| Compound | Space group | Case | expt. | Method | Result |
|---|---|---|---|---|---|
| La3TiBi5 | P63/mcm | - | - | PBEsol, Reuss's bound at 300 K | Reuss bulk modulus at 300 K by PBEsol 57.5 GPa |
| orthorhombic FeS2 | - | temperature: 300, grain: 50 | FeS2 (pyrite, Pa-3): thermal conductivity = 37.9 W/(m K) (273 K) | Boltzmann equation in PET-MAD (on a structure that the potential relaxed and DFT didn't) | mean lattice thermal conductivity at 300 K by the Boltzmann equation in a learned potential 49.00 W/(m K); lattice thermal conductivity in its best direction at 300 K by the Boltzmann equation in a learned potential 62.90 W/(m K); lattice thermal conductivity in its worst direction at 300 K by the Boltzmann equation in a learned potential 40.3 W/(m K); ratio of the best direction's lattice thermal conductivity to the worst's at 300 K by the Boltzmann equation in a learned potential 1.56; mean lattice thermal conductivity with one isotope of each element at 300 K by the Boltzmann equation in a learned potential 52.60 W/(m K); mean width of the phonons, as a share of their frequency, at 300 K by the Boltzmann equation in a learned potential 0.2 % |